Computed values

We ran rVV10 on rhombohedral NbPo2H (No. 160) and found that its elastic constant C13 is 16.19 GPa, its elastic constant C33 is 49.52 GPa, its elastic constant C44 is 11.43 GPa and its Poisson's ratio (Hill average) is 0.276.

We ran GGA-PBEsol on hexagonal Al3PAs2 (No. 186) and found that its elastic constant C13 is 39.55 GPa, its elastic constant C33 is 154.5 GPa, its elastic constant C44 is 32.23 GPa, its Poisson's ratio (Hill average) is 0.280, its Vickers hardness (empirical estimate) is 5.997 GPa and its longitudinal speed of sound in a polycrystal is 6.294 km/s.

When tetragonal IrCo8 (No. 139) is calculated with GGA-PBEsol, the elastic constant C13 is 190.4 GPa, the elastic constant C33 is 336.8 GPa, the elastic constant C44 is 169.4 GPa, the largest spin moment on one atom is 1.674 μB, the Poisson's ratio (Hill average) is 0.283 and the longitudinal speed of sound in a polycrystal is 5.973 km/s.

When hexagonal Mo2CSi (No. 187) is calculated with GGA-PBEsol, the elastic constant C13 is 187.5 GPa, the elastic constant C33 is 539.3 GPa, the elastic constant C44 is 212.2 GPa, the Poisson's ratio (Hill average) is 0.257, the longitudinal speed of sound in a polycrystal is 7.878 km/s and the transverse speed of sound in a polycrystal is 4.503 km/s.

When rhombohedral MgSc2Hf (No. 166) is calculated with GGA-PBEsol, the elastic constant C13 is 22.37 GPa, the elastic constant C33 is 134.9 GPa, the elastic constant C44 is 28.72 GPa, the Poisson's ratio (Hill average) is 0.289, the longitudinal speed of sound in a polycrystal is 4.282 km/s and the transverse speed of sound in a polycrystal is 2.332 km/s.

When tetragonal Y2Co2Ga (No. 127) is calculated with GGA-PBEsol, the elastic constant C13 is 81.70 GPa, the elastic constant C33 is 131.3 GPa, the elastic constant C44 is 55.08 GPa, the highest zone-centre vibration of the computed cell is 255.6 cm⁻¹, the largest spin moment on one atom is 0.417 μB and the Poisson's ratio (Hill average) is 0.318.

We ran GGA-PBEsol on Fe7Co5Pd2 (P4/mmm) and found that its elastic constant C13 is 183.7 GPa, its elastic constant C33 is 275.9 GPa, its elastic constant C44 is 128.0 GPa, its largest spin moment on one atom is 2.874 μB and its Poisson's ratio (Hill average) is 0.313.

We ran GGA-PBEsol on rhombohedral KLi2As (No. 166) and found that its elastic constant C13 is 0.66 GPa, its elastic constant C33 is 30.64 GPa, its elastic constant C44 is 6.45 GPa and its Poisson's ratio (Hill average) is 0.198.

When tetragonal CrRh4 (No. 87) is calculated with GGA-PBEsol, the elastic constant C13 is 187.3 GPa, the elastic constant C33 is 391.0 GPa, the elastic constant C44 is 205.2 GPa, the largest spin moment on one atom is 1.530 μB, the Poisson's ratio (Hill average) is 0.244 and the longitudinal speed of sound in a polycrystal is 6.357 km/s.

We ran GGA-PBEsol on CaAl2Te4 (P4/nbm) and found that its elastic constant C13 is 16.35 GPa, its elastic constant C33 is 83.87 GPa, its elastic constant C44 is 19.04 GPa, its Poisson's ratio (Hill average) is 0.264, its longitudinal speed of sound in a polycrystal is 3.362 km/s and its transverse speed of sound in a polycrystal is 1.904 km/s.

We ran GGA-PBEsol on MnFe7 (I4/mmm) and found that its elastic constant C13 is 182.4 GPa, its elastic constant C33 is 329.7 GPa, its elastic constant C44 is 154.0 GPa, its largest spin moment on one atom is 2.301 μB, its Poisson's ratio (Hill average) is 0.292 and its longitudinal speed of sound in a polycrystal is 6.678 km/s.

We ran GGA-PBEsol on tetragonal AgZn2BO4 (No. 121) and found that its elastic constant C13 is 139.6 GPa, its elastic constant C33 is 164.8 GPa, its elastic constant C44 is 54.34 GPa, its Poisson's ratio (Hill average) is 0.373, its longitudinal speed of sound in a polycrystal is 5.963 km/s and its transverse speed of sound in a polycrystal is 2.686 km/s.

When tetragonal Fe5Co3Pd2 (No. 123) is calculated with r²SCAN, the elastic constant C13 is 156.6 GPa, the elastic constant C33 is 263.3 GPa, the elastic constant C44 is 116.5 GPa, the largest spin moment on one atom is 3.364 μB, the Poisson's ratio (Hill average) is 0.292 and the longitudinal speed of sound in a polycrystal is 5.826 km/s.

When tetragonal Mn2Fe3Pt2Ni3 (No. 99) is calculated with GGA-PBEsol (remark: not the ground state), the elastic constant C13 is 142.3 GPa, the elastic constant C33 is 314.8 GPa, the elastic constant C44 is 134.9 GPa, the largest spin moment on one atom is 2.731 μB, the Poisson's ratio (Hill average) is 0.247 and the longitudinal speed of sound in a polycrystal is 5.218 km/s.

We ran BEEF-vdW on tetragonal YBiO2I2 (No. 99) and found that its elastic constant C13 is 6.35 GPa, its elastic constant C33 is 17.24 GPa, its elastic constant C44 is 4.87 GPa and its Poisson's ratio (Hill average) is 0.248.

When trigonal Ca2MgO3 (No. 164) is calculated with GGA-PBEsol, the elastic constant C13 is 66.64 GPa, the elastic constant C33 is 252.1 GPa, the elastic constant C44 is 85.61 GPa, the Poisson's ratio (Hill average) is 0.234, the longitudinal speed of sound in a polycrystal is 8.181 km/s and the transverse speed of sound in a polycrystal is 4.818 km/s.

We ran GGA-PBEsol on tetragonal Fe3PtNi3 (No. 107) (remark: doubtful: it relaxed to a cell whose proportions differ from the given one's by over 8%) and found that its elastic constant C13 is 188.6 GPa, its elastic constant C33 is 271.8 GPa, its elastic constant C44 is 92.31 GPa, its largest spin moment on one atom is 2.728 μB, its Poisson's ratio (Hill average) is 0.345 and its longitudinal speed of sound in a polycrystal is 5.401 km/s.

We ran GGA-PBEsol on MoSiC2 (R3m) and found that its elastic constant C13 is 121.7 GPa, its elastic constant C33 is 431.9 GPa, its elastic constant C44 is 72.43 GPa, its Poisson's ratio (Hill average) is 0.311, its longitudinal speed of sound in a polycrystal is 8.114 km/s and its transverse speed of sound in a polycrystal is 4.249 km/s.

When tetragonal Cr2Rh3Zn (No. 123) is calculated with r²SCAN, the elastic constant C13 is 175.7 GPa, the elastic constant C33 is 238.9 GPa, the elastic constant C44 is 123.2 GPa, the largest spin moment on one atom is 2.742 μB and the Poisson's ratio (Hill average) is 0.335.

When TiNb2Cu (P4mm) is calculated with GGA-PBEsol, the elastic constant C13 is 109.9 GPa, the elastic constant C33 is 227.8 GPa, the elastic constant C44 is 49.92 GPa, the Poisson's ratio (Hill average) is 0.353, the longitudinal speed of sound in a polycrystal is 5.343 km/s and the transverse speed of sound in a polycrystal is 2.549 km/s.

When hexagonal RuCo5Cu2 (No. 187) is calculated with GGA-PBEsol, the elastic constant C13 is 127.8 GPa, the elastic constant C33 is 394.3 GPa, the elastic constant C44 is 75.46 GPa, the largest spin moment on one atom is 1.631 μB and the Poisson's ratio (Hill average) is 0.333.

When tetragonal RhCo (No. 99) is calculated with GGA-PBEsol, the elastic constant C13 is 184.3 GPa, the elastic constant C33 is 336.4 GPa, the elastic constant C44 is 178.3 GPa, the largest spin moment on one atom is 1.692 μB, the Poisson's ratio (Hill average) is 0.266 and the longitudinal speed of sound in a polycrystal is 6.164 km/s.

We ran GGA-PBEsol on Cs2SiH6 (P-3m1) and found that its elastic constant C13 is 7.88 GPa, its elastic constant C33 is 18.22 GPa, its elastic constant C44 is 9.81 GPa, its Poisson's ratio (Hill average) is 0.229, its longitudinal speed of sound in a polycrystal is 2.933 km/s and its transverse speed of sound in a polycrystal is 1.738 km/s.

We ran GGA-PBEsol on tetragonal Mo2RuCu (No. 99) and found that its elastic constant C13 is 200.1 GPa, its elastic constant C33 is 421.6 GPa, its elastic constant C44 is 47.58 GPa, its Poisson's ratio (Hill average) is 0.390, its longitudinal speed of sound in a polycrystal is 5.731 km/s and its transverse speed of sound in a polycrystal is 2.438 km/s.

We ran GGA-PBEsol on Rb2AuCl (R-3m) and found that its elastic constant C13 is 11.31 GPa, its elastic constant C33 is 20.48 GPa, its elastic constant C44 is 10.81 GPa, its Poisson's ratio (Hill average) is 0.296, its longitudinal speed of sound in a polycrystal is 2.232 km/s and its transverse speed of sound in a polycrystal is 1.202 km/s.

We ran GGA-PBEsol on tetragonal Nb2IrPd (No. 123) and found that its elastic constant C13 is 167.9 GPa, its elastic constant C33 is 396.3 GPa, its elastic constant C44 is 132.1 GPa, its Poisson's ratio (Hill average) is 0.312, its longitudinal speed of sound in a polycrystal is 5.430 km/s and its transverse speed of sound in a polycrystal is 2.837 km/s.

When MgPt2Al (I4/mmm) is calculated with GGA-PBEsol, the elastic constant C13 is 146.8 GPa, the elastic constant C33 is 220.7 GPa, the elastic constant C44 is 91.50 GPa, the Poisson's ratio (Hill average) is 0.327, the longitudinal speed of sound in a polycrystal is 4.593 km/s and the transverse speed of sound in a polycrystal is 2.331 km/s.

We ran GGA-PBEsol on rhombohedral Fe2Ni5 (No. 166) and found that its elastic constant C13 is 113.9 GPa, its elastic constant C33 is 430.9 GPa, its elastic constant C44 is 85.11 GPa, its largest spin moment on one atom is 2.385 μB, its Poisson's ratio (Hill average) is 0.299 and its longitudinal speed of sound in a polycrystal is 6.144 km/s.

We ran GGA-PBEsol on rhombohedral La2BiS (No. 166) and found that its elastic constant C13 is 54.73 GPa, its elastic constant C33 is 92.16 GPa, its elastic constant C44 is 56.24 GPa, its Poisson's ratio (Hill average) is 0.278, its longitudinal speed of sound in a polycrystal is 3.959 km/s and its transverse speed of sound in a polycrystal is 2.196 km/s.

We ran GGA-PBEsol on Co5Ge3 (P63/mcm) and found that its elastic constant C13 is 76.18 GPa, its elastic constant C33 is 305.7 GPa, its elastic constant C44 is 28.82 GPa, its largest spin moment on one atom is 0.703 μB, its Poisson's ratio (Hill average) is 0.357 and its longitudinal speed of sound in a polycrystal is 5.009 km/s.

We ran GGA-PBEsol on trigonal Gd2Pd6In (No. 164) and found that its elastic constant C13 is 96.48 GPa, its elastic constant C33 is 143.2 GPa, its elastic constant C44 is 11.18 GPa, its largest spin moment on one atom is 6.974 μB, its Poisson's ratio (Hill average) is 0.404 and its longitudinal speed of sound in a polycrystal is 3.792 km/s.

When trigonal ZrSn3S8 (No. 156) is calculated with rVV10, the elastic constant C13 is 13.88 GPa, the elastic constant C33 is 35.54 GPa, the elastic constant C44 is 8.36 GPa and the Poisson's ratio (Hill average) is 0.264.